kesterite-type copper cobalt tin selenide / r²SCAN / electron density-of-states effective mass: 0.38 mₑ / effective density of states at the conduction band edge at 300 K: 5.9e+18 per cm³ / energy separation to the next conduction band of the same spin: 0.47 eV / effective hole mass: 0.73 mₑ / hole DOS effective mass: 0.82 mₑ / valence band effective density of states N_v at 300 K: 1.9e+19 per cm³
CrNbVO6 [P42nm] / r2SCAN+U / electron band mass: 1.60 mₑ
La2Ir3GaGe4 [P-4m2] / r²SCAN / reflectivity (450 nm): 43 % / reflectivity (550 nm): 44 % / reflectivity (633 nm): 53 % / reflectivity (650 nm): 54 %
TlPbMnCl5 [C2/c] / r2SCAN+U+rVV10 / average Bader volume of Tl: 33.3 Å3 / average Bader volume of Pb: 24.4 Å3 / average Bader volume of Mn: 14.3 Å3 / average Bader volume of Cl: 34.5 Å3
YScIrCu [F-43m] / r²SCAN / bulk elastic modulus: 118 GPa
Sc8C3O [R-3m] / r²SCAN / bulk elastic modulus: 94 GPa
MnCrVSe4 [Cm] / r²SCAN / V/N: 20.3 Å³/atom
Ca3Pd4Sb2 [C2/m] / r²SCAN / Fermi-level density of states g(E_F) in the presence of SOC: 0.22 per eV per atom